A thin (110)-oriented layer of PtAl (approximately 13 Å thick, with Ge on the outermost Al sites) was studied in PBEsol, where its avg. NN distance r_NN equals 2.602 angstrom, its vertical distance between the top and bottom atoms equals 11.34 angstrom and its nearest-neighbour distance from a substitution site to the rest of the slab equals 2.681 angstrom.

Within PBEsol, a HfTiSi2(100) slab (space group Pmn2_1) (d_slab = 7.4 Å) is found to have an avg. NN distance r_NN of 2.478 angstrom, a separation of the film's two opposite outermost atomic planes of 5.706 angstrom and a minimum nearest-neighbour distance of 2.373 angstrom.